First-principles data

compound  symmetry  case  theory  remark  result
MnP-type NiSi  Pnma  -  DFT (PBEsol)  -  rise of pressure for each kelvin at fixed volume and 300 K by PBEsol 4.96 MPa/K
ScCuAs2  P4/nmm  wavelength: 1550, thickness: 10  PBEsol, for the best-conducting or the mean polarisation  above a zero of ε1 at 2.10 eV that is too damped to count  energy of the lowest plasmon for the best-conducting or the mean polarisation 17.74 eV
CuAuGa8  Cmmm  -  DFT (r2SCAN)  -  mean absorption of a small sphere in water from 700 to 1350 nm 2.2 μm² per μm³; mean absorption of a small sphere in water from 400 to 700 nm 8.0 μm² per μm³
VIrSi  Pnma  -  DFT (r2SCAN)  -  calculated band gap 0.00 eV
CaCuAs  P63/mmc  -  a calculation of effective masses (r2SCAN on HSE06's structure, without spin-orbit coupling)  -  hole mass in the lightest direction 0.14 mₑ; hole mass in the heaviest direction 0.80 mₑ; holes' distance to the next band at their edge 0.00 eV; electrons' least distance to the next band, among the states near their edge 0.00 eV; holes' least distance to the next band, among the states near their edge 0.00 eV; mean mass of the heavier carrier in r2SCAN 0.77 mₑ
CsAu3  P6_3/mmc  -  DFT (PBEsol)  -  formation energy 0.07 eV/atom
Hg3SO4  C2  start: r²SCAN  GW (G0W0@r2SCAN)  -  calculated band gap 2.89 eV
CsNa2PS4  Pmn2_1  -  a fit to the RPA's screening (on r2SCAN's bands)  -  inverse range of the screening 1.20 Å⁻¹